Calculated properties

| crystal | symmetry | system | method | result |
|---|---|---|---|---|
| YSc2Hf3N6 | C2/m | +2% biaxial strain in the (010) plane | PET-OMAD-S (machine-learned potential) | E$_{strain}$ 13.62 meV atom⁻¹; average in-plane stress (tensile positive) 9.253 GPa |
| Ge$_3$Bi$_2$Se$_6$ | R3m, No. 160 | - | DFT (LDA) | density of electronic states g(E) within roughly 0.4 eV on either side of the Fermi level 0.201 states/eV per atom |
| PdSn$_3$P$_4$ | I$\bar{4}$2m, No. 121 | - | DFT-PBEsol | volume per atom 23.9 Å³ per atom |
| Mg$_6$SnO$_8$ | Fm$\bar{3}$m, No. 225 | +1.5% biaxial (001) strain at constant perpendicular cell length | DFT-HSE06 | computed VBM–CBM gap 5.36 eV |